Calculated properties

r2SCAN run on IrLaO3 (space group Pnma), Zn_i center finished: single-Zn insertion potential = -1.26 V, effective volume of one added zinc atom = 17.7 Å3, Zn-induced change in net cell magnetic moment (one atom added) = 0.00 Bohr magnetons